Crystal  Space group  System  Functional  Remark  Result
molybdenum disilicide  -  ledge along [11̄1] on the (110)-oriented surface, C11b structure, unreconstructed, one layer high, from the vicinal (4 3 -1) surface with terraces 13.7 Å wide, third lowest-energy edge termination in PBEsol at midway chemical potentials, whose least coordinated atom is Mo with 5 neighbours, with 1 fewer Si atom per period than the crystal and its terraces would have  LDA on rescaled PBEsol geometries  the same calculation in r2SCAN+rVV10 missed its lab check  step formation energy per period (chemical potentials midway between the pure elements' limits) 1696 meV; step formation energy per length (chemical potentials midway between the pure elements' limits) 376.9 meV/Å; step formation energy per period (Mo-rich, at pure Mo's chemical potential) 1260 meV; step formation energy per period (Si-rich, at pure Si's chemical potential) 2132 meV
ruthenium aluminide  Pm3̄m, #221  ledge along [11̄1] on the (110)-oriented surface, non-reconstructed (6 5 1̄) vicinal slab, 1 ML step height, 13.4 Å terrace width  RPBE on rescaled PBEsol geometries  the same calculation in r2SCAN+rVV10 missed its lab check  step formation energy per period 724 meV; step formation energy per length 138.5 meV/Å
nickel disilicide  -  open ledge with line direction [112̄] on the (111)-oriented surface, structure: fluorite (C1), reconstruction: none, terrace termination: full Si-Ni-Si layer, step height: one layer, vicinal surface: (132), terrace width: 7.6 Å, edge termination: third lowest in PBEsol energy at mid-range μ, least coordinated atom: Ni (CN 4), Si deficiency relative to bulk and terraces: 1 per period  PBEsol  the same calculation in r2SCAN+rVV10 missed its lab check  step formation energy per period (chemical potentials midway between the pure elements' limits) 1405 meV; step formation energy per length (chemical potentials midway between the pure elements' limits) 212.7 meV/Å; step formation energy per period (Ni-rich, at pure Ni's chemical potential) 1067 meV; step formation energy per period (Si-rich, at pure Si's chemical potential) 1743 meV
TiN  Fm-3m  A step (close-packed, with a square microfacet) on the N-ended (111) surface, unreconstructed, one layer high, from the vicinal (335) surface with terraces 9.5 Å wide, second lowest-energy edge termination in PBEsol at midway chemical potentials, whose least coordinated atom is Ti with 3 neighbours, with 1.3 fewer N atoms per period than the crystal and its terraces would have  LDA on rescaled PBEsol geometries  the same calculation in r2SCAN+rVV10 missed its lab check; the unreconstructed terrace may be unstable against steps  step formation energy per period (chemical potentials midway between the pure elements' limits) -847 meV; step formation energy per length (chemical potentials midway between the pure elements' limits) -286.6 meV/Å; step formation energy per period (Ti-rich, at pure Ti's chemical potential) -3752 meV; step formation energy per period (N-rich, at pure N's chemical potential) 2057 meV
nickel monoaluminide  Pm3̄m, #221  ledge along [11̄1] on the (110)-oriented surface, non-reconstructed (6 5 1̄) vicinal slab, 1 ML step height, 12.9 Å terrace width  LDA on rescaled PBEsol geometries  the same calculation in r2SCAN+rVV10 missed its lab check  step formation energy per period 698 meV; step formation energy per length 142.1 meV/Å
molybdenum  Im3̄m, #229  ledge along [001] on the (110)-oriented surface, non-reconstructed (750) vicinal slab, 1 ML step height, 13.3 Å terrace width  RPBE on rescaled PBEsol geometries  the same calculation in r2SCAN+rVV10 missed its lab check  step formation energy per period 595 meV; step formation energy per length 187.5 meV/Å
iridium  Fm3̄m, #225  type A step (close-packed edge, {100}-type riser) between (111) terraces, non-reconstructed (557) vicinal slab, 1 ML step height, 13.3 Å terrace width  r2SCAN+rVV10 on rescaled PBEsol geometries  this method missed its lab check  step formation energy per period 734 meV; step formation energy per length 269.9 meV/Å
ruthenium  P6₃/mmc, #194  ledge along [0001] on the (101̄0)-oriented surface, (41̄3̄0) vicinal slab, no reconstruction, step height 1 layer, terrace width 9.4 Å, short first interlayer spacing on the terrace, lowest-energy step-edge termination (PBEsol), minimum coordination number 7 at Ru  RPBE on rescaled PBEsol geometries  the same calculation in r2SCAN+rVV10 missed its lab check  step formation energy per period 918 meV; step formation energy per length 213.5 meV/Å